Computed values

PBE0-D3(BJ)//ωB97X-D3(BJ) (ωB97X-V for some structures) gives the gas-phase oxidative addition Ru(PhEt) + Cl2 → Ru(PhEt)Cl2 (PhEt: ethylbenzene) (remark: the same calculation in ωB97M-V missed its lab check on transition metals' reaction enthalpies) an enthalpy of reaction at 298 K of -504.9 kJ mol⁻¹. PBE0-D3(BJ)//ωB97X-D3(BJ) gives the protolytic elimination of CH<sub>4</sub> from AlH(CH<sub>3</sub>)<sub>2</sub> + H<sub>2</sub>O<sub>2</sub> to form AlH(CH<sub>3</sub>)(OOH) in the gas phase an enthalpy of reaction at 298 K of -148.3 kJ mol⁻¹. r²SCAN-D4//ωB97X-D3(BJ) predicts that the protolytic elimination of HCl from NiClF + HF to form NiF<sub>2</sub> in the gas phase (remark: the same calculation in ωB97M-V missed its lab check on transition metals' reaction enthalpies) has an enthalpy of reaction at 298 K of 49.0 kJ mol⁻¹. CCSD(T)//ωB97X-D3(BJ) gives the gas-phase protolysis NbF5 + CH3SH → Nb(CH3S)F4 + HF (remark: the same calculation in ωB97M-V missed its lab check on transition metals' reaction enthalpies) an enthalpy of reaction at 298 K of 47.6 kJ mol⁻¹. ωB97M-V//ωB97X-D3(BJ) predicts that the protolytic elimination of HF from Al(CH<sub>3</sub>O)<sub>2</sub>F + CH<sub>3</sub>OH to form Al(CH<sub>3</sub>O)<sub>3</sub> in the gas phase has an enthalpy of reaction at 298 K of 47.2 kJ mol⁻¹, a Δ<sub>r</sub>G(100 °C, 1 bar) of 58.0 kJ mol⁻¹, a Δ<sub>r</sub>G(200 °C, 1 bar) of 61.5 kJ mol⁻¹, a Δ<sub>r</sub>G(300 °C, 1 bar) of 64.9 kJ mol⁻¹ and a Δ<sub>r</sub>G(400 °C, 1 bar) of 68.3 kJ mol⁻¹. PBE0-D3(BJ)//ωB97X-D3(BJ) predicts that the gas-phase reaction Rh(hfac)(CO) + H<sub>2</sub>O → RhH(hfac)(OH)(CO) (hfac: hexafluoroacetylacetonate) (remark: the same calculation in ωB97M-V missed its lab check on transition metals' reaction enthalpies; a species has a lower, rearranged form) has an enthalpy of reaction at 298 K of -23.2 kJ mol⁻¹. CCSD(T)//ωB97X-D3(BJ) predicts that the gas-phase protolysis RhCl3 + PH3 → Rh(PH2)Cl2 + HCl (remark: the same calculation in ωB97M-V missed its lab check on transition metals' reaction enthalpies; a ground state's spin is unsure; a large T1 diagnostic) has an enthalpy of reaction at 298 K of -78.5 kJ mol⁻¹. PBE0-D3(BJ)//ωB97X-D3(BJ) predicts that RuOF<sub>4</sub>(g) + CH<sub>3</sub>CH(CH<sub>3</sub>)OH(g) → RuO(CH<sub>3</sub>CH(CH<sub>3</sub>)O)F<sub>3</sub>(g) + HF(g) (remark: the same calculation in ωB97M-V missed its lab check on transition metals' reaction enthalpies) has an enthalpy of reaction at 298 K of -59.2 kJ mol⁻¹. ωB97M-V//ωB97X-D3(BJ) gives the gas-phase ligand exchange InHCl2 + AlH3 → InH2Cl + AlH2Cl (remark: not checked against measurements) an enthalpy of reaction at 298 K of -57.4 kJ mol⁻¹, a Δ<sub>r</sub>G(100 °C, 1 bar) of -61.2 kJ mol⁻¹, a Δ<sub>r</sub>G(200 °C, 1 bar) of -62.4 kJ mol⁻¹, a Δ<sub>r</sub>G(300 °C, 1 bar) of -63.6 kJ mol⁻¹ and a Δ<sub>r</sub>G(400 °C, 1 bar) of -64.8 kJ mol⁻¹. PW6B95-D3(BJ)//ωB97X-D3(BJ) predicts that the gas-phase abstraction TiF4 + GeH3 → TiF3 + GeH3F (remark: the same calculation in ωB97M-V missed its lab check on transition metals' reaction enthalpies) has an enthalpy of reaction at 298 K of 9.4 kJ mol⁻¹. PW6B95-D3(BJ)//ωB97X-D3(BJ) gives the gas-phase insertion MoHCp(CO)3 + SiF2 → Mo(SiHF2)Cp(CO)3 (remark: the same calculation in ωB97M-V missed its lab check on transition metals' reaction enthalpies) an enthalpy of reaction at 298 K of -187.5 kJ mol⁻¹. ωB97M-V//ωB97X-D3(BJ) gives the gas-phase reaction MoOF4 + Si(NH2)4 → Mo(NHSi(NH2)3)(OH)F4 (second reactant: a molecular model of an amino group; surface modeled: silicon nitride) (remark: not checked against measurements; the new group bends back onto the metal, which a surface may not allow; a species has a lower, rearranged form) an enthalpy of reaction at 298 K of 42.2 kJ mol⁻¹, a Δ<sub>r</sub>G(100 °C, 1 bar) of 110.1 kJ mol⁻¹, a Δ<sub>r</sub>G(200 °C, 1 bar) of 129.1 kJ mol⁻¹, a Δ<sub>r</sub>G(300 °C, 1 bar) of 148.2 kJ mol⁻¹ and a Δ<sub>r</sub>G(400 °C, 1 bar) of 167.1 kJ mol⁻¹. ωB97M-V//ωB97X-D3(BJ) predicts that the exchange reaction HfI<sub>4</sub>(g) + Al(N(CH<sub>3</sub>)<sub>2</sub>)3(g) → Hf(N(CH<sub>3</sub>)<sub>2</sub>)I3(g) + Al(N(CH<sub>3</sub>)<sub>2</sub>)2I(g) (remark: not checked against measurements) has an enthalpy of reaction at 298 K of -30.6 kJ mol⁻¹, a Δ<sub>r</sub>G(100 °C, 1 bar) of -44.7 kJ mol⁻¹, a Δ<sub>r</sub>G(200 °C, 1 bar) of -48.4 kJ mol⁻¹, a Δ<sub>r</sub>G(300 °C, 1 bar) of -52.1 kJ mol⁻¹ and a Δ<sub>r</sub>G(400 °C, 1 bar) of -55.9 kJ mol⁻¹. PBE0-D3(BJ)//ωB97X-D3(BJ) predicts that the gas-phase ligand exchange Co(tmeda)Cl2 + Al(CH3)3 → Co(tmeda)(CH3)Cl + Al(CH3)2Cl (tmeda: tetramethylethylenediamine) (remark: not checked against measurements) has an enthalpy of reaction at 298 K of 31.0 kJ mol⁻¹. PW6B95-D3(BJ)//ωB97X-D3(BJ) gives the vapor-phase ligand metathesis of RuCl4 with GeH4 giving RuHCl3 and GeH3Cl (remark: not checked against measurements; a ground state's spin is unsure) an enthalpy of reaction at 298 K of -43.1 kJ mol⁻¹. PBE0-D3(BJ)//ωB97X-D3(BJ) gives the vapor-phase ligand metathesis of ReF<sub>6</sub> with SiH<sub>2</sub>Cl<sub>2</sub> giving ReHF<sub>5</sub> and SiHCl<sub>2</sub>F (remark: not checked against measurements; strong spin-orbit coupling is left out) an enthalpy of reaction at 298 K of -53.0 kJ mol⁻¹.